{"compound": "amorphous SiO2/largely crystalline HfO2 with an oxide layer of 75% Sr and 25% La", "method": "r²SCAN", "remark": "a learned potential made the glass", "ΔVt [V]": -1.017, "increase in stack thickness [Å]": 2.643, "energy relative to the crystalline oxide, normalised per cation [eV]": -0.942}
{"compound": "amorphous SiO2/largely crystalline HfO2 with an oxide layer of 50% La and 50% Lu, at 3.6×10¹⁴ cations/cm²", "method": "r²SCAN", "remark": "a learned potential made the glass; this method failed its lab check", "ΔVt [V]": -0.319, "increase in stack thickness [Å]": 1.418, "energy relative to the crystalline oxide, normalised per cation [eV]": -0.241}
{"compound": "a-SiO₂/largely crystalline HfO₂ with a layer of (Lu,Al)Ox, Lu:Al = 75:25", "method": "r²SCAN", "remark": "a learned potential made the glass", "ΔVt [V]": -0.116, "increase in stack thickness [Å]": 2.326, "energy relative to the crystalline oxide, normalised per cation [eV]": 0.217}
{"compound": "amorphous SiO2/largely crystalline HfO2 with an oxide layer of 50% Ca and 50% Pb", "method": "r²SCAN", "remark": "a learned potential made the glass", "ΔVt [V]": -0.841, "increase in stack thickness [Å]": 2.520, "energy relative to the crystalline oxide, normalised per cation [eV]": -0.517}
{"compound": "amorphous SiO2/largely crystalline HfO2 with an oxide layer of 75% Ta and 25% Y", "method": "r²SCAN", "remark": "a learned potential made the glass", "ΔVt [V]": -0.207, "increase in stack thickness [Å]": 3.146, "energy relative to the crystalline oxide, normalised per cation [eV]": 0.069}
{"compound": "amorphous SiO2/largely crystalline HfO2 with an oxide layer of 75% Y and 25% Lu", "method": "r²SCAN", "remark": "a learned potential made the glass", "ΔVt [V]": -0.288, "increase in stack thickness [Å]": 2.543, "energy relative to the crystalline oxide, normalised per cation [eV]": -0.027}
{"compound": "a-SiO₂/largely crystalline HfO₂ with a layer of (Dy,Ce)Ox, Dy:Ce = 75:25", "method": "r²SCAN", "remark": "a learned potential made the glass", "ΔVt [V]": -0.515, "increase in stack thickness [Å]": 2.622, "energy relative to the crystalline oxide, normalised per cation [eV]": 0.110}
{"compound": "a-SiO₂/largely crystalline HfO₂ with a layer of (Sn,Lu)Ox, Sn:Lu = 75:25", "method": "r²SCAN", "remark": "a learned potential made the glass", "ΔVt [V]": -0.090, "increase in stack thickness [Å]": 2.695, "energy relative to the crystalline oxide, normalised per cation [eV]": 0.628}
{"compound": "a-SiO₂/largely crystalline HfO₂ with a layer of (Nb,Al)Ox, Nb:Al = 75:25", "method": "r²SCAN", "remark": "a learned potential made the glass", "ΔVt [V]": -0.023, "increase in stack thickness [Å]": 3.060, "energy relative to the crystalline oxide, normalised per cation [eV]": 0.061}
{"compound": "a-SiO₂/largely crystalline HfO₂ with a layer of (Ac,P)Ox, Ac:P = 50:50", "method": "r²SCAN", "remark": "a learned potential made the glass", "ΔVt [V]": -0.328, "increase in stack thickness [Å]": 3.606, "energy relative to the crystalline oxide, normalised per cation [eV]": -1.160}
{"compound": "a-SiO₂/largely crystalline HfO₂ with a layer of (Al,Sn)Ox, Al:Sn = 50:50", "method": "r²SCAN", "remark": "a learned potential made the glass", "ΔVt [V]": 0.034, "increase in stack thickness [Å]": 2.370, "energy relative to the crystalline oxide, normalised per cation [eV]": 0.635}
{"compound": "a-SiO₂/largely crystalline HfO₂ with a layer of (Sm,Sr)Ox, Sm:Sr = 50:50", "method": "r²SCAN", "remark": "a learned potential made the glass", "ΔVt [V]": -0.923, "increase in stack thickness [Å]": 2.667, "energy relative to the crystalline oxide, normalised per cation [eV]": -0.697}
{"compound": "a-SiO₂/mostly crystalline HfO₂ interface with a 50/50 Gd/La mixed-oxide layer at 10.9×10¹⁴ cations per cm²", "method": "r²SCAN", "remark": "a learned potential made the glass; this method failed its lab check", "ΔVt [V]": -0.717, "increase in stack thickness [Å]": 4.219, "energy relative to the crystalline oxide, normalised per cation [eV]": -0.262}
{"compound": "amorphous SiO₂/largely crystalline HfO₂ with a layer of Tb oxide", "method": "r²SCAN", "remark": "a learned potential made the glass", "ΔVt [V]": -0.387, "increase in stack thickness [Å]": 2.628, "energy relative to the crystalline oxide, normalised per cation [eV]": -0.078}
{"compound": "a-SiO₂/largely crystalline HfO₂ with a layer of (La,Zr)Ox, La:Zr = 75:25", "method": "r²SCAN", "remark": "a learned potential made the glass", "ΔVt [V]": -0.582, "increase in stack thickness [Å]": 2.854, "energy relative to the crystalline oxide, normalised per cation [eV]": -0.374}
{"compound": "amorphous SiO₂/largely crystalline HfO₂ with a layer of Ti oxide", "method": "r²SCAN", "remark": "a learned potential made the glass", "ΔVt [V]": -0.029, "increase in stack thickness [Å]": 2.487, "energy relative to the crystalline oxide, normalised per cation [eV]": 0.150}
{"compound": "a-SiO₂/largely crystalline HfO₂ with a layer of (W,Rb)Ox, W:Rb = 75:25", "method": "r²SCAN", "remark": "a learned potential made the glass", "ΔVt [V]": -0.943, "increase in stack thickness [Å]": 4.034, "energy relative to the crystalline oxide, normalised per cation [eV]": -0.692}
{"compound": "amorphous SiO2/largely crystalline HfO2 with an oxide layer of 50% Ba and 50% Tl, at 10.9×10¹⁴ cations/cm²", "method": "r²SCAN", "remark": "a learned potential made the glass; this method failed its lab check", "ΔVt [V]": -1.543, "increase in stack thickness [Å]": 4.323, "energy relative to the crystalline oxide, normalised per cation [eV]": -0.864}
{"compound": "a-SiO₂/largely crystalline HfO₂ with a layer of (In,Na)Ox, In:Na = 50:50", "method": "r²SCAN", "remark": "a learned potential made the glass", "ΔVt [V]": -0.918, "increase in stack thickness [Å]": 1.966, "energy relative to the crystalline oxide, normalised per cation [eV]": -0.521}
{"compound": "a-SiO₂/largely crystalline HfO₂ with a layer of (Li,Eu)Ox, Li:Eu = 75:25", "method": "r²SCAN", "remark": "a learned potential made the glass", "ΔVt [V]": -0.708, "increase in stack thickness [Å]": 1.390, "energy relative to the crystalline oxide, normalised per cation [eV]": -0.577}
{"compound": "a-SiO₂/largely crystalline HfO₂ with a layer of (Sn,Ge)Ox, Sn:Ge = 75:25", "method": "r²SCAN", "remark": "a learned potential made the glass", "ΔVt [V]": 0.030, "increase in stack thickness [Å]": 2.745, "energy relative to the crystalline oxide, normalised per cation [eV]": 0.700}
{"compound": "amorphous SiO2/largely crystalline HfO2 with an oxide layer of 50% Ca and 50% Sn", "method": "r²SCAN", "remark": "a learned potential made the glass", "ΔVt [V]": -0.522, "increase in stack thickness [Å]": 2.400, "energy relative to the crystalline oxide, normalised per cation [eV]": -0.039}
{"compound": "a-SiO₂/largely crystalline HfO₂ with a layer of (Nd,Mo)Ox, Nd:Mo = 75:25", "method": "r²SCAN", "remark": "a learned potential made the glass", "ΔVt [V]": -0.444, "increase in stack thickness [Å]": 3.155, "energy relative to the crystalline oxide, normalised per cation [eV]": -0.386}
{"compound": "a-SiO₂/largely crystalline HfO₂ with a layer of (Nb,Lu)Ox, Nb:Lu = 75:25", "method": "r²SCAN", "remark": "a learned potential made the glass", "ΔVt [V]": -0.070, "increase in stack thickness [Å]": 3.181, "energy relative to the crystalline oxide, normalised per cation [eV]": 0.034}
{"compound": "a-SiO₂/largely crystalline HfO₂ with a layer of (Ho,Lu)Ox, Ho:Lu = 50:50", "method": "r²SCAN", "remark": "a learned potential made the glass", "ΔVt [V]": -0.219, "increase in stack thickness [Å]": 2.467, "energy relative to the crystalline oxide, normalised per cation [eV]": 0.065}
{"compound": "a-SiO₂/largely crystalline HfO₂ with a layer of (Ti,Tb)Ox, Ti:Tb = 75:25", "method": "r²SCAN", "remark": "a learned potential made the glass", "ΔVt [V]": -0.127, "increase in stack thickness [Å]": 2.480, "energy relative to the crystalline oxide, normalised per cation [eV]": 0.064}
{"compound": "a-SiO₂/largely crystalline HfO₂ with a layer of (Gd,Nb)Ox, Gd:Nb = 50:50", "method": "r²SCAN", "remark": "a learned potential made the glass", "ΔVt [V]": -0.213, "increase in stack thickness [Å]": 3.031, "energy relative to the crystalline oxide, normalised per cation [eV]": -0.176}
{"compound": "a-SiO₂/largely crystalline HfO₂ with a layer of (Dy,Sn)Ox, Dy:Sn = 75:25", "method": "r²SCAN", "remark": "a learned potential made the glass", "ΔVt [V]": -0.245, "increase in stack thickness [Å]": 2.592, "energy relative to the crystalline oxide, normalised per cation [eV]": 0.143}
{"compound": "a-SiO₂/largely crystalline HfO₂ with a layer of (Ce,Sc)Ox, Ce:Sc = 50:50", "method": "r²SCAN", "remark": "a learned potential made the glass", "ΔVt [V]": -0.417, "increase in stack thickness [Å]": 2.539, "energy relative to the crystalline oxide, normalised per cation [eV]": 0.361}
{"compound": "amorphous SiO2/largely crystalline HfO2 with an oxide layer of 50% Sr and 50% Zr", "method": "r²SCAN", "remark": "a learned potential made the glass", "ΔVt [V]": -0.602, "increase in stack thickness [Å]": 2.548, "energy relative to the crystalline oxide, normalised per cation [eV]": -0.470}
{"compound": "amorphous SiO2/largely crystalline HfO2 with an oxide layer of 75% Ac and 25% Pb", "method": "r²SCAN", "remark": "a learned potential made the glass", "ΔVt [V]": -0.815, "increase in stack thickness [Å]": 3.296, "energy relative to the crystalline oxide, normalised per cation [eV]": -0.525}
{"compound": "a-SiO₂/largely crystalline HfO₂ with a layer of (Ge,B)Ox, Ge:B = 75:25", "method": "r²SCAN", "remark": "a learned potential made the glass", "ΔVt [V]": -0.161, "increase in stack thickness [Å]": 2.559, "energy relative to the crystalline oxide, normalised per cation [eV]": 0.318}